surface reaction HCHO(ad) → HCO(ad) + H(ad) on ethylbenzene-modified Mo(110) (1.7 molecules nm⁻²), 1.75 nm² cell, PhEt: ethylbenzene by optB88-vdW//rev-vdW-DF2 (remark: the same calculation in rev-vdW-DF2 missed its lab check on clean surfaces' barriers; the search may have missed a lower arrangement of the layer; the clean surface's cell may differ in width) -> ΔE_TS relative to the clean surface (gas-phase reference for both) -0.01 eV
the reaction H2O2* → OOH* + H* on Ir(111) precovered with 2.9 CH2CHCH2 per nm², 1.03 nm² cell by r2SCAN+rVV10//rev-vdW-DF2 (remark: the same calculation in rev-vdW-DF2 missed its lab check on clean surfaces' barriers; it binds differently on the clean surface) -> ΔE_TS relative to the clean surface (gas-phase reference for both) -0.02 eV
surface reaction HCOOH* → COOH* + H* over Ru(0001) at a chd coverage of 1.9 per nm², 1.59 nm² cell, chd: 1,3-cyclohexadiene by r2SCAN+rVV10//rev-vdW-DF2 (remark: the same calculation in rev-vdW-DF2 missed its lab check on clean surfaces' barriers; the clean surface's cell may differ in width) -> ΔE_TS relative to the clean surface (gas-phase reference for both) 0.26 eV
dissociation of adsorbed HCHO into adsorbed HCO and H on Rh(111) with 1.9 preadsorbed Cp ligands per nm², 1.57 nm² cell by optB88-vdW//rev-vdW-DF2 (remark: the same calculation in rev-vdW-DF2 missed its lab check on clean surfaces' barriers; the clean surface's cell may differ in width) -> ΔE_TS relative to the clean surface (gas-phase reference for both) -0.06 eV